Simulation summary

## gaseous NOI⁺, doublet, cation of: iodooxonitrogen
ωB97X-D3(BJ) results
vibrational wavenumber in the harmonic approximation (mode 1 out of 3, lowest first): 156 cm⁻¹
vibrational wavenumber in the harmonic approximation (mode 2 out of 3, lowest first): 360 cm⁻¹
vibrational wavenumber in the harmonic approximation (mode 3 out of 3, lowest first): 2227 cm⁻¹

## sapphire (Al₂O₃), Si–H complex (Si_Al–Hᵢ), charge -1, C3 symmetry, local vibrational mode: the 2nd highest of 2, a bend or wag of H across its bonds to Si and Al, 2-fold degenerate
RPBE at r2SCAN's lattice results
harmonic frequency: 1283 cm⁻¹

## α-cristobalite SiO₂(101) with a single-silanol density of 4.9 nm⁻², band of the O-H stretch of OH bonded to Hf (the lower in wavenumber of 2 such; one mode per cell) at the reacting site after the step Hf-O-H* + SiCl4 → Hf-O-SiCl3* + HCl (earlier: HfCl4 binds at O-H and loses Cl as HCl, then H2O replaces the grafted group's Cl with OH, releasing HCl (three times)), cell area 1.6 nm²
r2SCAN+rVV10 results
remark: such values missed their lab check in r2SCAN+rVV10; the product may have lower forms
harmonic vibrational frequency: 3812 cm⁻¹
anharmonic frequency (Morse estimate): 3628 cm⁻¹
harmonic frequency with H replaced by D: 2774 cm⁻¹

## monoclinic Ga₂O₃, N–Ga complex (N_O–Gaᵢ), charge +2, at a 3-fold site of O and a 4-fold site of Ga, C1 but nearly Cs symmetry, local vibrational mode: the only one, mainly a stretch of Ga-N
PBEsol at r2SCAN's lattice results
remark: its lab check passed, but had no case like this
harmonic frequency: 827 cm⁻¹

## β-Si₃N₄(0001) with 6.0 NH₂/nm² and 6.0 NH/nm², band of the symmetric N-H stretch of NH2 bonded to Mo (one mode per cell) at the reacting site after the step N-MoF5* + NH3 → N-MoF4(NH2)* + HF (earlier: MoF6 binds at N-H and loses F as HF; one surface proton had also moved), cell area 1.5 nm²
PBEsol results
remark: such values missed their lab check in r2SCAN+rVV10; the product may have lower forms
harmonic vibrational frequency: 3412 cm⁻¹

## Si, Ge–C complex (Ge_Si–Cᵢ), charge 0, Cs symmetry, local vibrational mode: the 2nd highest of 2, mainly a stretch of Si-C
PBEsol at r2SCAN's lattice results
ω_harm (64-site cell, 1 k-point): 894 cm⁻¹

## monoclinic HfO₂ (P2₁/c), C–H complex (C_O–Hᵢ), charge +1, at a 3-fold site of O, C1 symmetry, local vibrational mode: the 3rd highest of 3, an asymmetric O-C-Hf stretch
PBEsol at r2SCAN's lattice results
remark: its lab check passed, but had no case like this; may lie within the host's longitudinal optical band
harmonic frequency: 862 cm⁻¹

## Ge, interstitial H atom (Hᵢ), at the measured lattice, charge -1, C3v symmetry, local vibrational mode: the 2nd highest of 2, a bend or wag of H across its bond to Ge, 2-fold degenerate
HSE06 results
remark: the cell may be too small
ω_harm (64-site cell, 1 k-point): 819 cm⁻¹

## ordered Hf₀.₅Zr₀.₅O₂ (Pc), C–Si complex (CO–SiHf), polar orthorhombic phase, Hf and Zr in alternate (001) planes, charge +4, at a 4-fold site of O, C1 symmetry, local vibrational mode: the 2nd highest of 5, mainly a stretch of O-C
PBEsol at r2SCAN's lattice results
remark: its lab check passed, but had no case like this
harmonic frequency: 1380 cm⁻¹

## gaseous RuHCl2, name: dichlorohydridoruthenium
ωB97X-D3(BJ) results
vibrational wavenumber in the harmonic approximation (mode 1 out of 6, lowest first): 90 cm⁻¹
vibrational wavenumber in the harmonic approximation (mode 2 out of 6, lowest first): 96 cm⁻¹
vibrational wavenumber in the harmonic approximation (mode 3 out of 6, lowest first): 382 cm⁻¹
vibrational wavenumber in the harmonic approximation (mode 4 out of 6, lowest first): 435 cm⁻¹
vibrational wavenumber in the harmonic approximation (mode 5 out of 6, lowest first): 588 cm⁻¹
vibrational wavenumber in the harmonic approximation (mode 6 out of 6, lowest first): 2236 cm⁻¹

## AsGa, Be–H complex (Be_Ga–Hᵢ), charge 0, C3v symmetry, local vibrational mode: the highest of 4, mainly a stretch of As-H
HSE06 at r2SCAN's lattice results
remark: rough, as the stretch pulls hard on its neighbours
ω_harm (64-site cell, 1 k-point): 2118 cm⁻¹

## 4H-CSi, C interstitial (Cᵢ), 4H polytype, charge +2, Cs symmetry, local vibrational mode: the 2nd highest of 2, an asymmetric Si-C-Si stretch, in a phonon gap
r2SCAN results
remark: its lab check passed, but had no case like this
harmonic frequency: 701 cm⁻¹
vibrational frequency in the harmonic approximation with the defect's C labelled as ¹³C rather than ¹²C: 689 cm⁻¹